At the DFT (PBEsol) level, Pb3Si5 [Pmm2] shows a bulk modulus K of 54 GPa. At the hybrid DFT (HSE06) level, NiPdIn2 [P4/mmm] shows a bulk modulus K of 131 GPa.